Simulation summary

DFT (PBEsol) gives a (11-20)-oriented surface of InGa2Sb2Bi [P3m1] (film 8.9 angstroms in thickness) a calculated minimum direct band gap of 0.618 eV.

WC predicts that a Si_Sb center in In3P2Sb [P3m1] (on 1 of 4 sublattice sites) (remark: doubtful: it includes the strain energy of another functional's geometry) has a substitutional energy of 0.59 eV.

r2SCAN meta-GGA gives bcc tungsten a DOS within ~0.4 eV of E_F of 0.417 states/eV per atom.

r2SCAN meta-GGA gives a neutral Nb_Hf center in HfZrNbN3 [I4mm] (30 atoms per supercell) a DOS within ~0.4 eV of E_F of 0.310 states/eV per atom.

DFT (PBEsol) gives a (0001) film of Rh (about 11 Å thick, with Co for the outermost Rh) a net magnetic moment μ of 0.97 μ_B/atom.

DFT (PBEsol) gives a (11-20)-oriented surface of In2GaAlSb4 [P3m1] (film 8.9 angstroms in thickness) an E_surf of 0.41 J/m^2.

DFT (PBE) predicts that a (100)-oriented surface of CuBiSCl2 [Cmcm] (film 6.0 angstroms in thickness) has an ionization potential (IP) of 5.86 eV.

PBE+D3(BJ) predicts that a 2D sheet of GeSSe [P21/m] (2L) has a cleavage energy E_cl of 0.37 J/m^2.